Computed values

We ran optB88-vdW on Ti3PbB (Pm-3m) and found that its formation energy from the elements is -0.3 eV per atom.

We ran DFT-HSE06 on Ti3Ge (Pm-3n) and found that its DOS near E_F (about ±0.2 eV) is 0.900 states/eV per atom.

When Mg4PbSiO8 (P3m1) is calculated with DFT-PBEsol (remark: without LO-TO splitting), the ω_max(Γ) is 871 cm-1.

When ordered Zr0.5Ti0.5CoCuIn (P-4m2) (-1.6% biaxial strain parallel to (110)) is calculated with DFT-HSE06, the computed band gap E_g is 0.0 eV.

We ran PET-MAD-S 1.6 (machine-learned potential) on LiH (R3m) (-4.5% biaxial strain parallel to (0001)) and found that its strain energy per atom is 13.13 meV/atom and its ⟨σ_∥⟩ (tension positive) is -6.306 GPa.

When HfMo2VC4 (I4/mmm) is calculated with PET-MAD-S 1.6 (machine-learned potential), the lowest optical-branch frequency at the BZ center (negative for an imaginary mode) is -148.4 cm-1.

When KRhSe2 (R-3m) is calculated with DFT-r2SCAN, the electron effective mass is 0.34 mₑ.

We ran PET-OMat-S (machine-learned potential) on Y10PN (P2/m) (+1% biaxial strain parallel to (001)) and found that its strain energy per atom is 1.860 meV/atom and its ⟨σ_∥⟩ (tension positive) is 1.014 GPa.